Simulation summary

sinoite (Si2N2O), hydrogen–fluorine complex (H(i)–F(O)), charge -1, spin 1/2, about Cs symmetry, nucleus: O with 2 Si at 1.62 Å, 3.32 Å from the atom with the most spin; HSE06 hybrid DFT (remark: this charge is never the stable one); net p spin on the atom (in its PAW sphere) 0.007 electrons
the aqueous cleavage of the Si-O bond of Si(OSiH3)(OH)2-OSiH3 (a cluster model of SiO2) by HCl, 3 further explicit waters, etchant at 1 mol/L, its parts already together, associative path; LC-ωPBE-D3(BJ)/SMD//B3LYP-D4 (remark: this method missed its lab check; the change with temperature is unreliable); log10 of the Eyring rate per bond in s⁻¹ (80 °C, 1 mol/L of preassociated etchant) -1.7
[GeF(OH)3(H2O)](aq) + HF ⇌ [GeF2(OH)2(H2O)2](aq); LC-ωPBE-D3(BJ)/SMD//B3LYP-D4 with no outer waters (remark: not checked against measurements, and ωB97M-V/SMD's mean absolute error on binding constants is 8.1 log units); log10 of the equilibrium constant at 25 °C -0.1
gas-phase negative ion formation via e⁻ + GeFCl → GeCl + F⁻; PBE0-D3(BJ)//ωB97X-D3(BJ) (remark: not checked against measurements); thermochemical threshold energy at 0 K 2.08 eV
gaseous RuF2Cl⁻, quintet, anion of: chlorodifluororuthenium; PBE0-D3(BJ)//ωB97X-D3(BJ); electronic energy of the triplet relative to the quintet 0.23 eV
tetragonal ZrO2, fluorine-for-oxygen substitution (F(O)); HSE06 hybrid DFT (remark: this method missed its lab check); highest stable charge 1 e; lowest stable charge -1 e
gaseous NiBr(NH2), name: amidobromonickel; r2SCAN-D4//ωB97X-D3(BJ) (remark: not checked against measurements; lacks the spin-orbit correction); vertical ionization energy 9.33 eV
tetragonal (P42/nmc) HfO2 with Dy on 12.5% of the cation sites and compensating vacancies on 3.12% of the O sites, stress-free, one quasi-random Hf28Dy4O62 cell; HSE06 on r2SCAN+rVV10 geometries (remark: not checked against measurements; the tetragonal cell is distorted, and is tetragonal only on average; 4f levels left out); theoretical band gap (counting any defect levels) 6.0 eV
aqueous [Zn(C4H4NO2)(H2O)5]⁺, octahedral, singlet, ligand bound by 1 amide N; ligand, in any protonation state: succinimidate; ωB97M-V/SMD//B3LYP-D4 with no outer waters; Wiberg bond order from Zn to the ligand's amide N 0.18; lowest Wiberg bond order from Zn to water 0.09; highest Wiberg bond order from Zn to water 0.11
β-ZrF4(100), ligand transfer F* + SiCl(CH3)3 → Cl* + SiF(CH3)3, which hands Cl to a top Zr atom (originally bonded to 6 F), 1.54 nm² cell; r2SCAN+rVV10; length of the new Cl-Zr bond in the product 2.32 Å
orthorhombic Pca2_1 ZrO2 with La and Ce on 6.25% and 3.12% of the cation sites and compensating V_O on 1.56% of the O sites, σ = 0, one Zr29La2CeO63 SQS supercell, coherent polarization reversal with polar/spacer layer exchange; DFT-LDA (remark: the same calculation in r2SCAN+rVV10 missed its lab check; real films switch at far lower fields); intrinsic coercive field from the path's steepest slope (forward) 6.6 MV/cm; intrinsic coercive field from the path's steepest slope (backward) 4.1 MV/cm
zinc-blende ZnS [F-43m], O migration by the vacancy mechanism, path: the lowest for long-range travel, on S's site, paired with a vacancy of S, charge +2; DFT (PBEsol) (remark: not checked against measurements); migration barrier 1.79 eV; migration volume (positive if pressure raises the barrier) 11.6 Å³; slope of the migration barrier with tensile biaxial strain in the (001) plane (minimum over orientations) -83 meV/%; slope of the migration barrier with tensile biaxial strain in the (001) plane (maximum over orientations) 5 meV/%; slope of the migration barrier with tensile strain under uniaxial stress along [110] (minimum over orientations) -60 meV/%; slope of the migration barrier with tensile strain under uniaxial stress along [110] (maximum over orientations) 7 meV/%
the gas-phase dissociative electron attachment e⁻ + WF5(NH2) → WF5⁻ + NH2; B2GP-PLYP-D3(BJ)//ωB97X-D3(BJ) (remark: not checked against measurements); thermochemical threshold energy at 0 K 1.16 eV
β-ZrF4(100) slab, reaction ZrBr3* + F* + HBr(g) → ZrBr4* + HF(g) at a top Zr atom (originally bonded to 6 F), 1.54 nm² slab cell; rev-vdW-DF2//r2SCAN+rVV10 (remark: not checked against measurements; a state may be metastable); reaction energy of the ligand's uptake 0.95 eV
underdense amorphous InGaZnO4 of density 4.75 g/cm³, O atom (bonded to 2 In and 1 Ga; 2.84 Å from the defect) at an O vacancy holding one H (charge -1; as H on metal; the missing O was bonded to 2 In and 1 Zn; nearest metals Zn at 1.8 Å, In at 2.3 Å, In at 2.3 Å, Ga at 3.2 Å and Ga at 3.7 Å); LAK on r2SCAN geometries (remark: such values missed their lab check; a learned potential made the glass; metals trap two of the electrons, and in HSE06 such forms are almost never as stable as charge +1); quadrupole coupling C_Q of ¹⁷O 4.00 MHz
cation-codoped polar orthorhombic ZrO2 containing Y (6.25% of cation sites) and Nb (6.25% of cation sites), σ = 0, one Zr28Y2Nb2O64 SQS supercell, coherent polarization reversal with polar/spacer layer exchange; r2SCAN meta-GGA (remark: not checked against measurements); switching barrier 31.1 meV per formula unit; energy of the reversed state relative to the start, with the dopants left in place -1.5 meV per formula unit; spontaneous polarization (half the charge switched along c) 51.0 μC/cm²